DFT results

| crystal | symmetry | case | method | result |
|---|---|---|---|---|
| AuSbP5 | P2_1/m | no spin | r2SCAN+rVV10 | computed band gap 0.00 eV |
| Mg4Te3S | Amm2 | - | r2SCAN+rVV10 | magnetic moment 0.00 μB/atom |
| MnSi2B2O8 | P321 | double counting: following, bands: pbesol, kelvin: 600 | PBEsol+DMFT at 600 K | magnetic ions' share of the states at the poorer edge of the gap by DMFT, taken as 0 if there is no gap or a wide band sets it 76 % |
| TaNbO5 | Pmc21 | - | r2SCAN+rVV10 | volume 12.3 Å³/atom |